1. mercury molybdenum iodide (Hg₂Mo₃I₈) (#2): r2SCAN+rVV10 ⟨γ⟩_Wulff 0.16 J m⁻², relative area of the most exposed facet family in the Wulff construction 31 %, equilibrium crystal shape (ECS) flatness 1.35, elongation of the equilibrium crystal shape 1.17, sphericity Ψ of the equilibrium particle shape 0.89, formation energy of a 5 nm nanoparticle -0.339 eV/atom
2. Li8Ba3Ca3Si4N12 (P2): HSE06 calculated bandgap energy 3.0 eV
3. As₂Cs₂MnO₆ (#4): r2SCAN+U average volume per atom 21 Å3/atom
4. NaO₃Te (#146): r2SCAN+rVV10 average volume per atom 12 Å3/atom
5. Mn3GeC (Pm-3m), (310) surface: r²SCAN surface energy γ 1.5 J m⁻²
6. cesium nickel vanadium oxide (CsNiV₃O₉) (#188): PBEsol shear modulus 25 GPa, modulus of elasticity 65 GPa
7. LiCaLuMg3N4 (Pc): HSE06 calculated bandgap energy 3.5 eV
8. BaB₅C₂N₂H₃ (#7): r²SCAN net spin moment 0.0 μB/atom
9. ordered In₁.₅Al₀.₅O₃ (#146): HSE06 calculated direct band gap 3.56 eV, calculated band gap with SOC 3.45 eV, volumetric mass density 6.77 g cm⁻³, formation energy with respect to competing phases 67 meV atom⁻¹
10. magnesium rhodium beryllium boride (Mg₈Rh₄BeB₂₃) (#6): r²SCAN average volume per atom 9 Å3/atom
11. CsGeLaS₂Th (#156): r2SCAN+rVV10 shear modulus 29 GPa, modulus of elasticity 72 GPa
12. BCNa (#64), point defect Hᵢ: the study of a defect (r2SCAN, against HSE06's band edges) energy of formation of the defect with the Fermi energy at the gap centre, in the growth limit that favours it 1.41 eV
13. CaF₅InORb₂ (#107): r²SCAN electron self-trapping energy 0.95 eV, self-trapped electron level depth 3.12 eV, self-trapping energy E_ST of an electron polaron on a metal or metalloid atom 0.95 eV
14. Nb₂Cu intermetallic (#69): r²SCAN net spin moment 0.0 μB/atom
15. C₃Mg₂N₇Sc₂Zr₆ (#65): LDA net spin moment 0.0 μB/atom
16. As₅GdS₃₆Sb₁₇V (#1): r2SCAN+rVV10 (remark: the magnetic order is undecided) largest atomic magnetic moment 6.98 Bohr magnetons, magnetisation μ_0M 0.07 T, magnetic energy difference ΔE = E_other − E_FM (lowest-energy other order) 0.0 meV per magnetic atom
17. Ga₂Ir₅Li₂Mg₂Nb₅Zn₄ (#44), (100)-oriented surface: r²SCAN surface energy γ 2.0 J m⁻²
18. AgMgGaSe3 (Cm): r2SCAN+rVV10 net spin moment 0.0 μB/atom
19. strontium ruthenium oxide (Sr₃Ru₄O₁₂) (#139): r²SCAN largest atomic magnetic moment 1.32 Bohr magnetons, magnetisation μ_0M 0.50 T, absolute value of the spin polarization at E_F 86 %, magnetic energy difference ΔE = E_other − E_FM (lowest-energy other order) 7 meV per magnetic atom
20. ordered Sc₁.₅In₀.₅ZrN₃ (#164): r²SCAN E_form -1.7 eV/atom
21. VGaAl₂ intermetallic (#139): r2SCAN+rVV10 average volume per atom 14 Å3/atom
22. 2H-MoTe2 (P63/mmc): the single-layer tool (HSE06, on r2SCAN+rVV10's structure) free-standing single-layer band gap calculated with the HSE06 hybrid functional 1.50 eV
23. yttrium tantalum oxide (Y₃TaO₇) (#20): HSE06 calculated direct band gap 5.45 eV, calculated band gap with SOC 5.18 eV, volumetric mass density 6.37 g cm⁻³, formation energy with respect to competing phases -11 meV atom⁻¹
24. Cs3Li2MgPSeS (P4/nmm), (001) surface: r2SCAN+rVV10 χ (semilocal DFT) -0.27 eV, IE (semilocal DFT) 1.43 eV
25. thallium tantalum oxide (TlTaO₄) (#13), point defect V(O)×, oxygen-rich environment: HSE06 E_form 2.6 eV
26. NaReN2 (P63/mmc), (10-13) surface: r2SCAN+rVV10 surface energy γ 2.2 J m⁻²
27. LuAgSi2O6 (C2/c): HSE06 average volume per atom 13 Å3/atom
28. B₄CsO₁₀Tl₃Zn₂ (#2): r²SCAN relative area of the most exposed facet family in the Wulff construction 71 %, equilibrium crystal shape (ECS) flatness 4.24, elongation of the equilibrium crystal shape 1.5, formation energy of a 5 nm nanoparticle -1.937 eV/atom
29. lead yttrium thorium telluride (PbY₂ThTe₆) (#12): r2SCAN+rVV10 average volume per atom 36 Å3/atom
30. Ba₂CsH₅I₂Na₂ (#139): r²SCAN bulk modulus B_0 21 GPa
31. Mn₇Ni₂Al₇ intermetallic (#123), (108)-oriented surface: RPBE E_ads(H) from RPBE -0.53 eV, E_ads(N) from RPBE -1.06 eV, RPBE adsorption energy of H relative to that of N 0.53 eV
32. Al2(CO3)3 (P63/m): r2SCAN+rVV10 net spin moment 0.0 μB/atom